Computed values

[r²SCAN] AlGa3O3 (P21/c, #14): magnetic moment per atom = 0.0 μB/atom